When carbon diselenide (Cmce) is calculated with HSE06, the theoretical energy gap is 2.4 eV.
We ran HSE06 on Y2CrSbO7 (Imma) and found that its theoretical minimum vertical gap between the valence and conduction bands is 3.97 eV.
We ran r2SCAN+rVV10 on the (110) face of Ag1 Cd1 In1 Se3 (I-42d) and found that its ionisation energy is 5.9 eV.
When Al5 Mo1 (R-3c) is calculated with r2SCAN, the E_f is -0.3 eV per atom.